Simulation summary

VASP (PBE, half hole) predicts that the F–Si(O)(O)–S–Si(O)–CH3 dimer configuration (ε = +1%) has an O 1s CLS of -0.89 eV and a ΔBE(Si 2p, right atom) of 1.24 eV.
r2SCAN+rVV10 predicts that the 6R-PbI2 (01-18) surface has a surface energy of 0.2 J/m^2.